First-principles data

Compound; System; Method; Remark; Result
shorted FeCAP made of (111)-oriented Pca21 Hf0.5Zr0.5O2 and Ru(0001) electrodes; 4 cation planes thick, ordered alloy, hcp Ru strained to fit the film, abrupt single-domain model, polarization counted from cubic fluorite, planes counted from the interface that the polarization points away from; r2SCAN+rVV10; not checked against measurements; "out-of-plane polar cation–anion displacement in cation layer 1 0.17 angstrom; out-of-plane polar cation–anion displacement in cation layer 2 0.19 angstrom; out-of-plane polar cation–anion displacement in cation layer 3 0.18 angstrom; out-of-plane polar cation–anion displacement in cation layer 4 0.23 angstrom"
tetragonal (P4mm) PbTiO3(001) sandwiched between SrO-terminated SrMoO3(001) electrodes under short-circuit conditions; 17 cation planes thick, ending in TiO2, cubic perovskite SrMoO3 strained to fit the film, abrupt single-domain model, planes counted from the interface that the polarization points away from; r2SCAN+rVV10; not checked against measurements; "out-of-plane polar cation–anion displacement in cation layer 1 0.27 angstrom; out-of-plane polar cation–anion displacement in cation layer 2 0.31 angstrom; out-of-plane polar cation–anion displacement in cation layer 3 0.25 angstrom; out-of-plane polar cation–anion displacement in cation layer 4 0.31 angstrom; out-of-plane polar cation–anion displacement in cation layer 5 0.25 angstrom; out-of-plane polar cation–anion displacement in cation layer 6 0.31 angstrom"
a shorted capacitor of wurtzite Al0.75Y0.25N (0001) between Si-ended CoSi2(111) electrodes; 8 cation planes thick, ordered alloy with zigzag chains of the rarer cation, fluorite-type CoSi2 strained to fit the film, abrupt single-domain model, planes counted from the interface that the polarization points away from; r2SCAN+rVV10; "not checked against measurements; an electrode reconstructed"; "out-of-plane polar cation–anion displacement in cation layer 1 0.55 angstrom; out-of-plane polar cation–anion displacement in cation layer 2 0.59 angstrom; out-of-plane polar cation–anion displacement in cation layer 3 0.58 angstrom; out-of-plane polar cation–anion displacement in cation layer 4 0.58 angstrom; out-of-plane polar cation–anion displacement in cation layer 5 0.58 angstrom; out-of-plane polar cation–anion displacement in cation layer 6 0.58 angstrom"
short-circuited TiN(001)/PbTiO3(001)/TiN(001) heterostructure with PbTiO3 in the tetragonal P4mm phase; 17 cation planes thick, ending in TiO2, rock-salt TiN strained to fit the film, abrupt single-domain model, planes counted from the interface that the polarization points away from; r2SCAN+rVV10; "not checked against measurements; the electrode is strained by up to 8.1%"; "out-of-plane polar cation–anion displacement in cation layer 1 0.35 angstrom; out-of-plane polar cation–anion displacement in cation layer 2 0.43 angstrom; out-of-plane polar cation–anion displacement in cation layer 3 0.33 angstrom; out-of-plane polar cation–anion displacement in cation layer 4 0.44 angstrom; out-of-plane polar cation–anion displacement in cation layer 5 0.32 angstrom; out-of-plane polar cation–anion displacement in cation layer 6 0.43 angstrom"
a shorted capacitor of polar (Pca21) Hf0.5Zr0.5O2 (111) between Pd(111) electrodes; 6 cation planes thick, ordered alloy, fcc Pd strained to fit the film, abrupt single-domain model, polarization counted from cubic fluorite, planes counted from the interface that the polarization points away from; r2SCAN+rVV10; not checked against measurements; "out-of-plane polar cation–anion displacement in cation layer 1 0.13 angstrom; out-of-plane polar cation–anion displacement in cation layer 2 0.16 angstrom; out-of-plane polar cation–anion displacement in cation layer 3 0.16 angstrom; out-of-plane polar cation–anion displacement in cation layer 4 0.16 angstrom; out-of-plane polar cation–anion displacement in cation layer 5 0.16 angstrom; out-of-plane polar cation–anion displacement in cation layer 6 0.21 angstrom"
polar orthorhombic Hf0.5Zr0.5O2(111) thin film (space group Pca2_1) with silver (111) top and bottom electrodes shorted together; fcc silver strained onto a cation-ordered film of 6 cation planes, sharp-interface monodomain model, polarization relative to the cubic CaF₂-type structure, first plane at the tail of the polarization vector; r2SCAN+rVV10; "not checked against measurements; the electrode is strained by up to 6.6%; an electrode reconstructed"; "out-of-plane polar cation–anion displacement in cation layer 1 0.12 angstrom; out-of-plane polar cation–anion displacement in cation layer 2 0.14 angstrom; out-of-plane polar cation–anion displacement in cation layer 3 0.14 angstrom; out-of-plane polar cation–anion displacement in cation layer 4 0.14 angstrom; out-of-plane polar cation–anion displacement in cation layer 5 0.14 angstrom; out-of-plane polar cation–anion displacement in cation layer 6 0.14 angstrom"
(0001)-oriented wurtzite Al0.67Sc0.33N between shorted (111)-oriented platinum electrodes; 8 cation planes thick, ordered alloy with zigzag chains of the rarer cation, fcc Pt strained to fit the film, abrupt single-domain model, with 2/3 N added for each outermost cation at its top interface, polarized toward the top interface, planes counted from the interface that the polarization points away from; r2SCAN+rVV10; not checked against measurements; "out-of-plane polar cation–anion displacement in cation layer 1 0.44 angstrom; out-of-plane polar cation–anion displacement in cation layer 2 0.52 angstrom; out-of-plane polar cation–anion displacement in cation layer 3 0.51 angstrom; out-of-plane polar cation–anion displacement in cation layer 4 0.51 angstrom; out-of-plane polar cation–anion displacement in cation layer 5 0.51 angstrom; out-of-plane polar cation–anion displacement in cation layer 6 0.50 angstrom"
tetragonal (P4mm) KNbO3(001) sandwiched between VO2-terminated SrVO3(001) electrodes under short-circuit conditions; 17 cation planes thick, ending in KO, cubic perovskite SrVO3 strained to fit the film, abrupt single-domain model, planes counted from the interface that the polarization points away from; r2SCAN+rVV10; not checked against measurements; "out-of-plane polar cation–anion displacement in cation layer 1 0.08 angstrom; out-of-plane polar cation–anion displacement in cation layer 2 0.15 angstrom; out-of-plane polar cation–anion displacement in cation layer 3 0.10 angstrom; out-of-plane polar cation–anion displacement in cation layer 4 0.15 angstrom; out-of-plane polar cation–anion displacement in cation layer 5 0.10 angstrom; out-of-plane polar cation–anion displacement in cation layer 6 0.15 angstrom"
metal-ferroelectric-metal stack of (001)-oriented P4mm PbTiO3 and Pt(001) electrodes at zero bias; 21 cation planes thick, ending in PbO, fcc Pt strained to fit the film, abrupt single-domain model, planes counted from the interface that the polarization points away from; r2SCAN+rVV10; not checked against measurements; "out-of-plane polar cation–anion displacement in cation layer 1 0.47 angstrom; out-of-plane polar cation–anion displacement in cation layer 2 0.32 angstrom; out-of-plane polar cation–anion displacement in cation layer 3 0.45 angstrom; out-of-plane polar cation–anion displacement in cation layer 4 0.33 angstrom; out-of-plane polar cation–anion displacement in cation layer 5 0.45 angstrom; out-of-plane polar cation–anion displacement in cation layer 6 0.33 angstrom"
(0001)-oriented wurtzite Al0.67Sc0.33N between shorted (110)-oriented tantalum electrodes; 8 cation planes thick, ordered alloy with zigzag chains of the rarer cation, bcc Ta strained to fit the film, single domain, planes counted from the interface that the polarization points away from; r2SCAN+rVV10; "not checked against measurements; the electrode is strained by up to 5.2%; an interface reacted"; "out-of-plane polar cation–anion displacement in cation layer 1 1.03 angstrom; out-of-plane polar cation–anion displacement in cation layer 2 0.50 angstrom; out-of-plane polar cation–anion displacement in cation layer 3 0.51 angstrom; out-of-plane polar cation–anion displacement in cation layer 4 0.51 angstrom; out-of-plane polar cation–anion displacement in cation layer 5 0.51 angstrom; out-of-plane polar cation–anion displacement in cation layer 6 0.51 angstrom"
a shorted capacitor of tetragonal (P4mm) BaTiO3 (001) between SrO-ended SrRuO3(001) electrodes; 17 cation planes thick, ending in TiO2, at -2.2% biaxial strain, cubic perovskite SrRuO3 strained to fit the film, abrupt single-domain model, planes counted from the interface that the polarization points away from; r2SCAN+rVV10; not checked against measurements; "out-of-plane polar cation–anion displacement in cation layer 1 0.15 angstrom; out-of-plane polar cation–anion displacement in cation layer 2 0.15 angstrom; out-of-plane polar cation–anion displacement in cation layer 3 0.15 angstrom; out-of-plane polar cation–anion displacement in cation layer 4 0.14 angstrom; out-of-plane polar cation–anion displacement in cation layer 5 0.16 angstrom; out-of-plane polar cation–anion displacement in cation layer 6 0.14 angstrom"
a shorted capacitor of tetragonal (P4mm) PbTiO3 (001) between Pd(001) electrodes; 16 cation planes thick, ending in TiO2 below and PbO above, fcc Pd strained to fit the film, abrupt single-domain model, polarized away from the top interface, planes counted from the interface that the polarization points away from; r2SCAN+rVV10; not checked against measurements; "out-of-plane polar cation–anion displacement in cation layer 1 0.30 angstrom; out-of-plane polar cation–anion displacement in cation layer 2 0.14 angstrom; out-of-plane polar cation–anion displacement in cation layer 3 0.24 angstrom; out-of-plane polar cation–anion displacement in cation layer 4 0.18 angstrom; out-of-plane polar cation–anion displacement in cation layer 5 0.22 angstrom; out-of-plane polar cation–anion displacement in cation layer 6 0.18 angstrom"
wurtzite-phase Al0.67Sc0.33N (0001) layer between two grounded Si-terminated NiSi2 (111) contacts; 8 cation planes thick, ordered alloy with zigzag chains of the rarer cation, fluorite-type NiSi2 strained to fit the film, abrupt single-domain model, polarized from bottom to top, with one N moved from the film's outermost layer into the electrode at the top interface, one per 83 Å², neutral cell, planes counted from the interface that the polarization points away from; r2SCAN+rVV10; not checked against measurements; "out-of-plane polar cation–anion displacement in cation layer 1 0.46 angstrom; out-of-plane polar cation–anion displacement in cation layer 2 0.51 angstrom; out-of-plane polar cation–anion displacement in cation layer 3 0.49 angstrom; out-of-plane polar cation–anion displacement in cation layer 4 0.49 angstrom; out-of-plane polar cation–anion displacement in cation layer 5 0.50 angstrom; out-of-plane polar cation–anion displacement in cation layer 6 0.49 angstrom"
wurtzite-phase Zn0.67Mg0.33O (0001) layer between two grounded N-terminated TiN (111) contacts; 8 cation layers thick, ordered alloy with zigzag minority-cation chains, rocksalt TiN strained to match the film, abrupt interfaces, single domain, layers numbered from the interface the polarization points away from; r2SCAN+rVV10; "not checked against measurements; the electrode is strained by up to 6.1%; an electrode reconstructed"; "out-of-plane polar cation–anion displacement in cation layer 1 0.59 angstrom; out-of-plane polar cation–anion displacement in cation layer 2 0.62 angstrom; out-of-plane polar cation–anion displacement in cation layer 3 0.62 angstrom; out-of-plane polar cation–anion displacement in cation layer 4 0.62 angstrom; out-of-plane polar cation–anion displacement in cation layer 5 0.62 angstrom; out-of-plane polar cation–anion displacement in cation layer 6 0.62 angstrom"
wurtzite-phase Al0.67Sc0.33N (0001) layer between two grounded Ti-terminated TiN (111) contacts; 8 cation planes thick, ordered alloy with zigzag chains of the rarer cation, rock-salt TiN strained to fit the film, abrupt single-domain model, with 2/3 N added for each outermost cation at its top interface, polarized toward the top interface, planes counted from the interface that the polarization points away from; r2SCAN+rVV10; "not checked against measurements; the electrode is strained by up to 5.6%"; "out-of-plane polar cation–anion displacement in cation layer 1 0.63 angstrom; out-of-plane polar cation–anion displacement in cation layer 2 0.52 angstrom; out-of-plane polar cation–anion displacement in cation layer 3 0.53 angstrom; out-of-plane polar cation–anion displacement in cation layer 4 0.54 angstrom; out-of-plane polar cation–anion displacement in cation layer 5 0.53 angstrom; out-of-plane polar cation–anion displacement in cation layer 6 0.53 angstrom"
LaNiO3(001)/wz-AlN(0001)/LaNiO3(001) heterostructure in short circuit with LaO electrode termination at both interfaces; 8 cation planes thick, cubic perovskite LaNiO3 strained to fit the film, abrupt single-domain model, planes counted from the interface that the polarization points away from; r2SCAN+rVV10; "not checked against measurements; an electrode reconstructed"; "out-of-plane polar cation–anion displacement in cation layer 1 0.55 angstrom; out-of-plane polar cation–anion displacement in cation layer 2 0.50 angstrom; out-of-plane polar cation–anion displacement in cation layer 3 0.51 angstrom; out-of-plane polar cation–anion displacement in cation layer 4 0.50 angstrom; out-of-plane polar cation–anion displacement in cation layer 5 0.50 angstrom; out-of-plane polar cation–anion displacement in cation layer 6 0.50 angstrom"